We ran PBEsol on trigonal RuNi (space group P$\bar{3}$m1, No. 164) and found that its density of states within about 0.2 eV of the Fermi energy is 1.459 states/eV per atom, its ⟨v$_F$⟩ is 2.737 10⁵ m/s, its unscreened plasma energy averaged over polarisation directions is 5.965 eV, its ab-plane unscreened plasma frequency is 5.900 eV, its ω$_p$ ∥ c is 6.092 eV and its ρ$_{0λ}$ averaged over transport directions is 5.543 10⁻¹⁶ Ω m².
We ran r²SCAN on hexagonal PtNi$_5$ (space group P$\bar{6}$m2, No. 187) (at the lattice parameters of CoNi$_5$) (remark: doubtful: the result may have an error that comes from the set-up or the analysis; without LO-TO splitting) and found that its highest optical phonon frequency at Γ is 301 cm⁻¹.
We ran HSE06 on trigonal Ba$_3$CaTa$_2$O$_9$ (space group P$\bar{3}$m1, No. 164) (remark: without LO-TO splitting) and found that its highest optical phonon frequency at Γ is 839 cm⁻¹.
We ran r²SCAN on tetragonal AgCu$_2$InS$_4$ (space group I$\bar{4}$2m, No. 121) (at the lattice parameters of AgCu$_2$GaS$_4$) and found that its ρ(300 K) is 45.5 micro-ohm cm.
When h-BN (space group P63/mmc) (+0.75% uniaxial strain along [1-100]) is calculated with r2SCAN+rVV10, the E(ε) − E(0) is 1.357 meV per atom and the uniaxial stress σ (positive in tension) is 6.544 GPa.
We ran PBEsol on tetragonal TaZnAl$_2$ (space group I4/mmm, No. 139) and found that its formation energy from the elements is -0.19 eV per atom.
When Zr2SnGeO8 (space group Cmmm) is calculated with LDA (remark: doubtful: it includes the strain energy of another functional's geometry), the formation energy from the elements is -2.82 eV per atom.
We ran PBEsol on trigonal TiSiC$_2$ (space group P3m1, No. 156) (-2% axial strain in the [0001] direction) and found that its E(ε) − E(0) is 1.592 meV per atom and its uniaxial stress σ (positive in tension) is -1.958 GPa.
We ran MACE-MPA-0+D3(BJ) (machine-learned potential) on monoclinic Ca$_2$Pb$_3$O$_8$ (space group C2/m, No. 12) and found that its V/N is 15.5 Å³/atom.
When monoclinic In$_3$AlP$_2$Sb$_2$ (space group Cm, No. 8) is calculated with B3PW91, the calculated minimum direct energy gap is 1.148 eV.
When CsNaMoCl6 (space group P312) is calculated with HSE06, the formation energy from the elements is -1.51 eV per atom.
When YScO3 (space group P21/m) (on the lattice of LaScO3) is calculated with AM05, the calculated minimum direct energy gap is 3.639 eV.
When Li2TlBiBr6 (space group R-3) is calculated with PBEsol (remark: without LO-TO splitting), the highest optical phonon frequency at Γ is 248 cm⁻¹.
When tetragonal RuPt$_3$ (space group P4/mmm, No. 123) is calculated with PBEsol, the V/N is 14.6 Å³/atom.
We ran LDA on TiNi2Sn (space group Fm-3m) (remark: without LO-TO splitting) and found that its highest optical phonon frequency at Γ is 219 cm⁻¹.
When monoclinic MnSbO$_2$I (space group P2$_1$/m, No. 11) (at the lattice parameters of CdSbO$_2$I) is calculated with LDA, the net magnetic moment μ is 1.00 Bohr magnetons per atom.
We ran PET-OMat-S (machine-learned potential) on orthorhombic InAl$_3$P$_2$Bi$_2$ (space group Amm2, No. 38) and found that its B$_0$ is 50 GPa.
When cubic ZnGa$_7$ (space group Fm$\bar{3}$m, No. 225) is calculated with HSE06 (remark: without LO-TO splitting), the highest optical phonon frequency at Γ is 161 cm⁻¹.
We ran HSE06 on AlBP2 (space group R3m) and found that its calculated minimum direct energy gap is 2.410 eV.
We ran HSEsol on cubic MnRh$_2$Ga (space group Fm$\bar{3}$m, No. 225) (-1.5% axial strain in the [001] direction) and found that its density of states within about 0.2 eV of the Fermi energy is 0.279 states/eV per atom, its electron spin polarization in an energy window around E$_F$ is 13.77 %, its highest spin magnetic moment among all atomic sites is 4.149 Bohr magnetons, its E(ε) − E(0) is 1.966 meV per atom and its uniaxial stress σ (positive in tension) is -3.189 GPa.
When CsAgPbF6 (space group P312) is calculated with optB88-vdW (remark: doubtful: it relaxed to a cell whose proportions differ from the given one's by over 8%), the V/N is 21.9 Å³/atom.
When TiHfTaGe6 (space group P2) (at 3 GPa) is calculated with r²SCAN, the a is 4.942 Å, the b lattice parameter is 6.813 Å, the lattice constant c is 4.952 Å, the mass density is 9.672 g/cm³, the average nearest-neighbor distance ⟨d$_{NN}$⟩ is 2.659 Å and the minimum first-shell coordination distance d$_{min}$ of Ta is 2.678 Å.
We ran vdW-DF3-opt2 on BaScSe2 (space group R-3m) and found that its density of states within about 0.2 eV of the Fermi energy is 0.509 states/eV per atom and its ⟨v$_F$⟩ is 4.695 10⁵ m/s.
We ran HSE06 on rhombohedral Ag$_2$GeTeO$_6$ (space group R3, No. 146) and found that its V/N is 13.0 Å³/atom.